HSE06 gives an O vacancy with added NH near the interface of SiO2 on the polar faces of 4H-SiC (0.7 Å into the amorphous SiO2 from interface 2, the C face, (000-1), of 4H-SiC against SiO2) (remark: one site in one model; its rebonding leaves an atom further out short of a bond; not checked against measurements) a binding energy with respect to a gas-phase NH radical, positive when bound, with charge q = -1 before and after of 4.46 eV.
PBE0-D3(BJ)/SMD//B3LYP-D4 predicts that Sn–N bond scission in Sn(OH)3-NHSn(OH)3 (oxidized Sn nitride surface cluster) by aqueous HF in the presence of H3O⁺ (3 additional explicit water molecules, 1 M preassociated etchant, incoming ligand binds to the metal first) (remark: this method missed its lab check; the change with temperature is unreliable; the metal has fewer neighbors than in many solids, so may react far more easily than its film; the metal may hold too few waters; ωB97M-V's barriers on metals are below measured ones; forms with a further bridge, which can be much lower, were left out) has a log10 of the pseudo-first-order Eyring rate constant per bond in s⁻¹ at 80 °C and 1 mol/L preassociated etchant of 1.2.
rev-vdW-DF2//r²SCAN+rVV10 predicts that the reaction SiH2I2(g) → SiH2I* + I* (dissociative adsorption) at neighbouring atoms of two dimers in one row (bare Si and bare Si) on otherwise H-covered Si(001)-2×1 (2.36 nm² cell) (remark: r2SCAN+rVV10 missed its lab check on barriers; a barrierless path may exist) has a transition-state energy relative to the adsorbed state of 0.02 eV, a saddle-point energy relative to the separated reactants of -0.70 eV, an Ea,rev of 2.13 eV and a max(Ej − Ei) over all states i and later states j of the reaction path of 0.02 eV.
r²SCAN with HSE06 band edges gives an Er-on-Pb substitution in rhombohedral TiZrPb2O6 in #160 (Wyckoff site 3a, coordination number 9 with O ligands, mean distance 2.77 Å, optimal growth conditions for this dopant, elemental-referenced chemical potentials -6 eV (Er) and 0 eV (Pb)) (remark: the guest's 4f shell is frozen; not checked against measurements) a defect formation energy of the +1 charge state for EF at the valence band edge of -1.25 eV and a defect formation energy E^f for a mid-gap Fermi level of 0.69 eV.